formula  system  functional  remark  result
freestanding (100)-oriented tetragonal HfO2 (P42/nmc) thin film with a thickness of 10 cation layers  indexed on a 3.6 × 3.6 × 5.2 Å cell, bare  PBEsol on r2SCAN+rVV10 geometries  not checked against measurements; it may have no barrier to the lower form; only metastable  surface energy (mean of both faces) 1.6 J/m²; energy relative to the bulk monoclinic (P21/c) phase 502.3 meV per cation; magnitude of the difference between its faces' vacuum levels 0.00 eV
a free-standing (110) film of 8 cation layers cut from monoclinic (P21/c) ZrO2  at +3% biaxial strain, bare  one-shot HSE06 on r2SCAN+rVV10 orbitals and geometries  not checked against measurements  surface energy (mean of both faces, relative to the equally strained crystal) 1.3 J/m²; energy relative to the bulk monoclinic (P21/c) phase without strain 473.9 meV per cation; energy of the equally strained crystal that it was cut from relative to the bulk monoclinic (P21/c) phase without strain 61.3 meV per cation
free-standing Hf0.5Zr0.5O2 slab (parent phase: monoclinic P21/c, orientation: (001), cation layers: 8)  Hf and Zr in alternate planes, in-plane lattice relaxed, with areas as cut, bare  PBEsol on r2SCAN+rVV10 geometries  not checked against measurements  surface energy (mean of both faces) 1.5 J/m²; energy relative to the bulk monoclinic (P21/c) phase 307.9 meV per cation; energy of the crystal that it was cut from relative to the bulk monoclinic (P21/c) phase 0.1 meV per cation; magnitude of the difference between its faces' vacuum levels 0.17 eV
self-standing TiO2(001) film of 6 cationic layers derived from the bulk brookite structure  indexed on a 9.2 × 5.4 × 5.1 Å cell, at -2% biaxial strain, bare  LDA on r2SCAN+rVV10 geometries  not checked against measurements  surface energy (mean of both faces, relative to the equally strained crystal) 1.3 J/m²; magnitude of the difference between its faces' vacuum levels 0.00 eV